* lithium phosphide (Li₃P) (Fm-3m, #225), temperature: 600, bands: hse06, doping: 21: Boltzmann transport at a constant relaxation time (r²SCAN's bands fitted to HSE06's, with spin-orbit coupling) Seebeck coefficient with 10²¹ holes per cm³ at 600 K from the bands alone 118 μV/K, conductivity mass with 10²¹ holes per cm³ at 600 K 0.59 mₑ, complexity factor with 10²¹ holes per cm³ at 600 K 7.3, peak power factor with holes at 600 K for 10 fs 70.8 μW/(cm K²), peak power factor with holes at 600 K for 10 fs along the best axis 70.8 μW/(cm K²), ratio of the best axis's peak power factor with holes at 600 K to the worst axis's at that doping 1.0